At the mBEEF level, N<sub>i</sub><sup>0</sup> in CaPt<sub>3</sub>B in P-6m2 (relative to the pure elements, supercell of 30 atoms) (remark: doubtful: it includes the strain energy of another functional's geometry) shows a formation energy of 1.9 eV.

At the PET-OMAD-S (machine-learned potential) level, V<sub>Si</sub><sup>0</sup> in BaAg<sub>2</sub>SiSe<sub>2</sub>Te<sub>2</sub> in C2 (relative to the pure elements, supercell of 32 atoms) shows a formation energy of 2.2 eV.